According to HSE, orthorhombic SrY$_2$S$_3$ (strontium yttrium sulfide) in Immm has a calculated band gap of 0.00 eV.
According to HSE, orthorhombic Ba$_3$AlS$_4$Cl in Pnma has a calculated band gap of 4.23 eV.
At the HSE level, trigonal K$_3$ICl$_2$ in P$\bar{3}$m1 shows a calculated band gap of 4.78 eV.
At the HSE level, Sr3CoNbO7 in P1 shows a calculated band gap of 1.48 eV.